First-principles data

Crystal & Theory & Remark & Log10 of the desorption rate constant in s⁻¹ (200 °C) & Log10 of the desorption rate constant in s⁻¹ (300 °C) & Log10 of the desorption rate constant in s⁻¹ (400 °C) \\
\hline
cyclo[CH2CH2CH2CH2CHCH] adsorbed on Mo(321) & detailed balance with unit sticking on RPBE//rev-vdW-DF2 & the same calculation in rev-vdW-DF2 missed its lab check on binding energies & 10.5 & 11.7 & 12.5 \\